compound	functional	remark	n-SBH [eV]	p-SBH [eV]
Hf3Ge2 on InP(001)	r²SCAN with HSE06 band edges	this method failed its lab check	0.52	0.81